1 ML H(fcc)/Ru(0001), surface Ru atom (bonded to 3 H and 9 Ru, and to Si of the adsorbate; 0.1 Å above the adsorbate-free surface's top heavy atom) beside intact adsorbed SiH2(NEt2)2, coverage 0.63 per nm²; r²SCAN+rVV10 (remark: at best metastable, as a reacted form is lower); shortest bond length Ru-H 1.86 Å; longest bond length Ru-H 1.92 Å; shortest bond length Ru-Ru 2.68 Å; longest bond length Ru-Ru 2.74 Å; bond length Ru-Si (to the adsorbate) 2.96 Å